InGaAlAs3 [P3m1] was studied in MACE-MPA-0 (machine-learned potential) (remark: without LO-TO splitting), where its highest-frequency Γ mode without LO–TO splitting equals 334 cm⁻¹.